monoclinic BaNbP2O8 (space group C2/m) (uniaxially strained by +2.25% along [100]) was studied in r2SCAN, where its average volume per atom equals 14.8 A^3/atom.